Compound  System  Method  Remark  Result
monoclinic zirconia  Au_Zr defect, defect charge +2, electron spin 1/2, point symmetry ~C1  r2SCAN on HSE06 geometries  -  net spin on all the Au atoms 0.00 electrons; net spin on all the O atoms 1.04 electrons; net spin on all the Zr atoms -0.04 electrons
tetragonal strontium titanate  Au_Ti defect, defect charge -2, electron spin 1/2, point symmetry ~C1  HSE06  this charge is never the stable one; some of the distortion may be the host's own  net spin on all the Au atoms 0.56 electrons; net spin on all the O atoms 0.35 electrons; net spin on all the Sr atoms -0.01 electrons; net spin on all the Ti atoms 0.10 electrons